Calculated properties

bare (010) surface of NiSi (space group Pnma, b < a and b < c), I atom (bonded to Hf, and to Si of the surface) of intact adsorbed HfI4, areal coverage of 0.89 per square nanometer | PBEsol ΔSCF on r2SCAN+rVV10 geometries (remark: its lab check passed, but had no case like this; the thin slab distorts; the surface is metastable, as it has a lower form; partly dissociated, with a bond stretched by over 18%; at best metastable, as a reacted form is lower) | core-level I 3d5/2 binding energy (from the Fermi level, calibrated to one measured line): 619.53 eV
SiO2(101) (α-cristobalite, single SiOH: 4.9 nm⁻²), surface O atom (bonded to H and Si, and to Al of the adsorbate; 0.1 Å above the adsorbate-free surface's top heavy atom) beside intact adsorbed Al(NEt2)3, areal coverage of 0.61 per square nanometer | r2SCAN ΔSCF on r2SCAN+rVV10 geometries (remark: its lab check passed, but had no case like this; at best metastable, as a reacted form is lower) | core-level O 1s binding energy (from the vacuum level of the adsorbate-free surface, calibrated to one measured line): 539.56 eV | core-level O 1s binding-energy shift (relative to the substrate's own line): 1.59 eV | initial-state part of the O 1s shift (relative to the substrate's own line): 1.61 eV | final-state (screening) part of the O 1s shift (relative to the substrate's own line): -0.02 eV
second transition state in the aqueous cleavage of the Zr-N bond of ZrF3-NH2 (a cluster model of the oxidised surface of a nitride of Zr) by HF2⁻, 3 further explicit waters, etchant at 1 mol/L, a path on which the metal first binds the new group; at this point: Zr-F forms | ωB97M-V/SMD//B3LYP-D4 | Zr-N Wiberg bond order (bond to the leaving group): 0.34 | intrinsic atomic orbital charge on the central Zr: 1.89 e | intrinsic atomic orbital charge on the leaving N: -0.80 e | Zr-F Wiberg bond order (forming bond): 0.08
gas-phase ligand exchange between TaBr5 and GeH4 to form TaHBr4 and GeH3Br | transition-state theory with Eckart tunneling on ωB97M-V//ωB97X-D3(BJ) (remark: not checked against measurements) | log10 of the reaction probability per collision (100 °C, high-pressure limit): -15.2 | log10 of the reaction probability per collision (200 °C, high-pressure limit): -12.8 | log10 of the reaction probability per collision (300 °C, high-pressure limit): -11.3 | log10 of the reaction probability per collision (400 °C, high-pressure limit): -10.1
transition state of the gas-phase abstraction Mo((CH3)3CN)2Cl2 + H → Mo((CH3)3CN)2Cl + HCl, reaction path with spin multiplicity 2 | ωB97X-D3(BJ) | Mo-Cl distance (breaking bond): 2.50 Å | Mo-Cl Mayer bond order (breaking bond): 0.59 | H-Cl distance (forming bond): 1.67 Å | H-Cl Mayer bond order (forming bond): 0.39
O vacancy near the interface of an amorphous HfO2 layer on a MoS2 monolayer, 3.1 Å into the amorphous HfO2 from interface 1, total charge 0, reaction: the O vacancy + H2 → 2 H on its cations | r2SCAN+rVV10 (remark: one path at one site in one model; the start was held apart, and is no minimum; the H2 is bound to the site; a doubtful saddle; no saddle lies above both ends; only H's modes are counted; not checked against measurements) | zero-point correction to the forward barrier (with hydrogen): 0.000 eV | zero-point correction to the forward barrier (with deuterium): 0.000 eV | zero-point correction to the reverse barrier (with hydrogen): -0.024 eV | zero-point correction to the reverse barrier (with deuterium): -0.017 eV | zero-point correction to the reaction energy (with hydrogen): 0.024 eV | zero-point correction to the reaction energy (with deuterium): 0.017 eV
bixbyite In2O3, Ga atom occupying an In lattice site complexed with a C atom occupying an O lattice site (Ga_In–C_O), ground-state structure at each charge state q | DD-r2SCAN (remark: not checked against measurements) | relaxation volume (charge +2, Fermi level at the valence band top): 9.5 Å³ | relaxation volume (charge +2, Fermi level at the conduction band bottom): 20.9 Å³ | slope of the formation energy with tensile biaxial strain in the (001) plane (charge +2, Fermi level at the valence band top, minimum over orientations): -200 meV/% | slope of the formation energy with tensile biaxial strain in the (001) plane (charge +2, Fermi level at the valence band top, maximum over orientations): 69 meV/% | slope of the formation energy with tensile strain under uniaxial stress along [110] (charge +2, Fermi level at the valence band top, minimum over orientations): -98 meV/% | slope of the formation energy with tensile strain under uniaxial stress along [110] (charge +2, Fermi level at the valence band top, maximum over orientations): 64 meV/%
N_Si–H complex near the SiO2/Si(001) interface (model 2), 3.1 Å deep in Si, measured from interface 1 | r²SCAN (remark: one site in one model; this method missed its lab check) | Si-H bond length (charge state 0): 1.492 Å | harmonic Si-H stretch wavenumber (charge state 0): 2171 cm-1 | anharmonic Si-H stretch wavenumber (charge state 0): 2102 cm-1 | harmonic Si-D stretch wavenumber (charge state 0): 1562 cm-1 | anharmonic Si-D stretch wavenumber (charge state 0): 1526 cm-1
dissociation of adsorbed TiF4 into adsorbed TiF3 and F on Si/Ti-terminated C54 TiSi2(131) (a < b < c setting) | r2SCAN+rVV10//rev-vdW-DF2 (remark: the same calculation in rev-vdW-DF2 missed its lab check; the barrier may be too low, as DFT didn't follow the whole path) | activation barrier from the adsorbed reactant: 0.36 eV | energy of the transition state relative to the gas-phase reactant: -2.55 eV
Ge(111) surface with each topmost Ge atom bonded to one H atom, etch step (*Ge)GeH(OH)2 + HCl(g) → *GeH + GeHCl(OH)2(g) (HCl breaking the last Ge-Ge back bond), simulation cell of 1.25 nm² | r2SCAN+rVV10 (remark: not checked against measurements) | adsorption energy before reaction (negative if bound): -0.40 eV | reaction energy (from the separated reactants to the separated products): -0.16 eV | reaction energy (from the separated reactants to the adsorbed products, before desorption): -0.39 eV | desorption energy of the gaseous product: 0.23 eV
amorphous In-Ga-O with In:Ga = 1:5, O atom (bonded to 1 In and 2 Ga at 1.86 to 2.11 Å), undefected host, quenched structure no. 6 | HSE06 on r2SCAN geometries (remark: such values missed their lab check; a learned potential made the glass) | quadrupole coupling C_Q of ¹⁷O: 5.94 MHz
clean, dimerized Si0.5Ge0.5(100) with p(2x2) dimer buckling, N atom (bonded to 3 Si, and to Si of the surface) of intact adsorbed trisilylamine, areal coverage of 0.82 per square nanometer | r2SCAN on r2SCAN+rVV10 geometries (remark: one random arrangement of the alloy; at best metastable, as a reacted form is lower) | Bader charge of N (ground state): -2.36 e | Bader charge of N (with the core hole, counting its charge): -1.81 e | adsorbate's gain of Bader electrons with the core hole (which overstates the charge transfer): 0.29
rutile SnO2 in P42/mnm, S atom occupying an O lattice site (S_O), charge +1, spin 1/2, about C2v symmetry, nucleus: Sn with 6 O at 2.06 to 2.10 Å, 3.75 Å from the atom with the most spin, mean of 2 alike | PBEsol on HSE06 geometries (remark: this charge is never the stable one) | net spin on the atom (in its Voronoi cell): -0.001 electrons
gas-phase insertion Pt(MeCp)(CH3)3 + GeH2 → Pt(GeH2CH3)(MeCp)(CH3)2 | r2SCAN-D4//ωB97X-D3(BJ) (remark: the same calculation in ωB97M-V missed its lab check on activation energies; part of the path wasn't followed, so the barrier may be higher) | activation enthalpy at 298 K (from separated reactants, singlet path): -50.0 kJ/mol
alpha-Al2O3, F atom occupying an O lattice site complexed with a F atom occupying an O lattice site (F_O–F_O), charge +1, spin 1/2, about C2 symmetry, nucleus: O with 4 Al at 1.80 to 1.99 Å, 1.8 Å from the atom with the most spin, mean of 2 alike, the lower in isotropic coupling's size of 2 such | r2SCAN on HSE06 geometries (remark: this charge is never the stable one) | quadrupole coupling eQVzz/h of ¹⁷O: 2.08 MHz | net spin on the atom (in its Voronoi cell): 0.004 electrons
(111) face of TiN with NH filling all positions of the missing next nitrogen layer, B atom (bonded to 3 F, and to N of the surface) of intact adsorbed BF3, areal coverage of 1.08 per square nanometer | r2SCAN ΔSCF on r2SCAN+rVV10 geometries (remark: not checked against measurements; an idealized termination) | core-level B 1s binding-energy shift (relative to B bonded to 3 F in gaseous BF3, after adding the adsorbate-free surface's work function): -7.19 eV | initial-state part of the B 1s shift (relative to B bonded to 3 F in gaseous BF3, after adding the adsorbate-free surface's work function): -3.61 eV | final-state (screening) part of the B 1s shift (relative to B bonded to 3 F in gaseous BF3, after adding the adsorbate-free surface's work function): -3.58 eV
WO3 in P21/c, Sr atom occupying a W lattice site (Sr_W) | r2SCAN with HSE06 band edges | highest stable charge: 4 e | lowest stable charge: -4 e
HfSi growth by thermal ALD from sequential pulses of HfI4 and Si2H6 on Si-terminated HfSi(210) (indexed with b < c < a), doses: 10 Pa for 2 s then 100 Pa for 10 s, with 5 s purges | a mean-field microkinetic model on r2SCAN+rVV10//rev-vdW-DF2 (worse than guessing on published processes) (remark: this model missed its lab check; some by-products' volatility is assumed; no growth of HfSi; that may be false, as this functional puts deposition too far uphill) | net Hf growth per cycle (100 °C): 0.00 atoms/nm² | net Si growth per cycle (100 °C): 0.00 atoms/nm² | net Hf growth per cycle (200 °C): 0.00 atoms/nm² | net Si growth per cycle (200 °C): 0.00 atoms/nm² | net Hf growth per cycle (300 °C): 0.00 atoms/nm² | net Si growth per cycle (300 °C): 0.00 atoms/nm²
gaseous AlMe(OSiMe3), name: methyl(trimethylsiloxo)aluminium | G0W0@ωB97X-D3(BJ)//ωB97X-D3(BJ) (remark: not checked against measurements) | binding energy of occupied level 7 (counted from the highest, with levels of like energy grouped): 13.5 eV | binding energy of occupied level 8 (counted from the highest, with levels of like energy grouped): 13.9 eV | binding energy of occupied level 9 (counted from the highest, with levels of like energy grouped): 14.3 eV | binding energy of occupied level 10 (counted from the highest, with levels of like energy grouped): 14.6 eV | binding energy of occupied level 11 (counted from the highest, with levels of like energy grouped): 16.9 eV | binding energy of occupied level 12 (counted from the highest, with levels of like energy grouped): 22.0 eV
Ru in P63/mmc, W impurity on the (0001) surface, (01-19) vicinal, no reconstruction, step B (close-packed, triangular microfacet), alternating A/B steps, average terrace width 10.5 Å, first-layer W_Ru at mid-terrace, 1 W/8.1 Å of step | PBEsol | height above the unrelaxed terrace: -0.05 Å | shortest W-Ru distance: 2.57 Å
ordered GeSe0.75S0.25 in P-1, Sn atom occupying a S lattice site (Sn_S), alloy with an ordered atomic arrangement | r2SCAN+rVV10 with HSE06 band edges (remark: a further charge may be stable; a lower state may be missing) | lowest stable charge: -2 e
an extra F atom in amorphous Hf41Si11N48, mean over cells, without zero-point energy | RPBE on rescaled r2SCAN geometries (remark: not checked against measurements; for H in metallic glasses such barriers are mostly above the measured ones; a learned potential made the glass) | activation energy of permeation (per atom, from F2 gas): -2.08 eV
gaseous RhOBr2, name: dibromooxorhodium | binary-encounter-Bethe (BEB) theory on G0W0 levels//ωB97X-D3(BJ) (remark: not checked against measurements) | total electron-impact ionization cross section at 70 eV: 14.7 Å² | total electron-impact ionization cross section at 100 eV: 14.3 Å² | total electron-impact ionization cross section at 200 eV: 11.4 Å² | total electron-impact ionization cross section at 500 eV: 6.76 Å² | total electron-impact ionization cross section at 1000 eV: 4.11 Å²
(110) face of GaSb with no preadsorbed species, etch step *SbH2 + *SbH → *Sb + SbH3(g) (SbH3 forming from SbH2 and a neighbouring SbH; once the site has reacted with 3 HCl), simulation cell of 1.58 nm² | r2SCAN+rVV10 (remark: the path doesn't form the gaseous product) | Sb-H distance at the transition state (a bond that the reaction forms): 1.88 Å | Sb-H distance at the transition state (a bond that the reaction breaks): 2.42 Å | Sb-Ga distance at the transition state (a bond that the reaction breaks, shorter of two): 2.64 Å | Sb-Ga distance at the transition state (a bond that the reaction breaks, longer of two): 2.75 Å | lower bound on the transition state's imaginary frequency: 363 cm-1
adsorbed CHCHCHC on Ir(111) with preadsorbed N at 3.9 atoms/nm², in-plane cell area 1.03 nm² | r2SCAN+rVV10//rev-vdW-DF2 (remark: the same calculation in rev-vdW-DF2 missed its lab check on clean surfaces) | formation energy (against CH4(g) and H2(g)): 4.71 eV | change in adsorption energy from the clean surface (positive if weaker): 0.90 eV
amorphous Ga-Zn-O with Ga:Zn = 1:5, O atom (bonded to 1 Ga and 2 Zn; 2.51 Å from the defect) at an O vacancy (charge +2; the missing O was bonded to 1 Ga and 3 Zn; nearest metals Zn at 2.0 Å, Zn at 2.4 Å, Zn at 2.6 Å, Ga at 2.6 Å and Zn at 3.0 Å) | HSE06 on r2SCAN geometries (remark: such values missed their lab check; a learned potential made the glass) | quadrupole coupling C_Q of ¹⁷O: 3.51 MHz
W(110)-(2×1) with 0.5 ML of O in threefold hollow sites, surface W atom (bonded to O and 10 W, and to N of the adsorbate; 1.0 Å below the adsorbate-free surface's top heavy atom) beside the adsorbed product of the step SiH3(NiPr2) → SiH3* + NiPr2*, areal coverage of 0.88 per square nanometer | r2SCAN+rVV10 (remark: the product may have lower forms) | bond length W-O: 2.06 Å | shortest bond length W-W: 2.58 Å | longest bond length W-W: 3.32 Å | bond length W-N (to the adsorbate): 2.22 Å
bare Mo(110), band of the bend of SiH bonded to three Mo (the lower in wavenumber of 2 such; one mode per cell) at the reacting site before the step Cl* + SiH3* → SiH3Cl (earlier: SiH3Cl dissociates at its bond to Cl), 1.1 nm² cell | r2SCAN+rVV10 (remark: not checked against measurements) | infrared intensity (per cell, field normal to the surface): 3.0 km/mol
reaction H2* → 2 H* on Al/Ir-terminated IrAl(110) precovered with 8.8 CH3 per nm², in-plane cell area 1.02 nm² | rev-vdW-DF2 (remark: this method missed its lab check on clean surfaces' barriers; the barrier may be too low, as DFT didn't follow the whole path) | activation barrier from the adsorbed reactant: 1.34 eV | reverse activation barrier from the separately adsorbed products: 1.99 eV | energy of the transition state relative to the gas-phase reactant: 1.28 eV
amorphous In-Zn oxide (In:Zn = 1:2), O atom (bonded to 1 In and 3 Zn at 1.91 to 2.15 Å), defect-free, quenched sample 7 | r²SCAN (remark: such values missed their lab check; a learned potential made the glass; the sign means little, as η is near 1) | quadrupole coupling C_Q of ¹⁷O: 1.45 MHz | field-gradient asymmetry η: 0.96
NbSi2 in P6222, Li on Si's site, rich limits set by the pure elements or spontaneous vacancies, ignoring other compounds | RPBE on r2SCAN geometries (remark: not checked against measurements) | solution energy (Nb-rich, Li from bulk Li): 0.32 eV | solution energy (Si-rich, Li from bulk Li): 1.11 eV
BPSG oxide with atomic ratios B/Si = 3/14 and P/Si = 2/14 (simulation cell Si28B6P4O75), reaction Si-O + HCl → Si-Cl + H-O of one molecule with one Si-O bond, scission of a representative 1.61 Å bond, with 4 O around the attacked silicon and 2 Si subtending 150° at the leaving oxygen | PBE0-D3(BJ) on r2SCAN+rVV10 geometries (remark: not checked against measurements; the glass is a bond-switching model) | energy of the molecule beside the bond before it reacts (relative to the free gas and the empty glass): -0.35 eV